Calculated properties

formula; space group; case; functional; remark; isotropic hyperfine parameter a for ¹⁷O [MHz]; ¹⁷O anisotropic hfi parameter (A∥ − a)/2 [MHz]; spin density integrated over the atom's Voronoi cell [electrons]
monoclinic hafnium oxide; P2_1/c, no. 14; N–Sc complex (N_O–Sc_Hf), charge -1, spin 1/2, on the O site with 4 Hf at a mean 2.20 Å, about C1 symmetry, nucleus: O with 4 Hf at 2.12 to 2.29 Å, 2.61 Å from the atom with the most spin; PBEsol on HSE06 geometries; this charge is never the stable one; -9.65; -5.47; 0.033